Computed values

[r2SCAN] silicon, Ba_{Si}, charge state +1, 1 unpaired electron, off-center Ba (remark: rough, as an atom is too loosely held to be harmonic): on-site force constant of Ba (softest direction) = 2.8 eV/Å², on-site force constant of Ba (intermediate direction) = 5.8 eV/Å², on-site force constant of Ba (stiffest direction) = 8.2 eV/Å²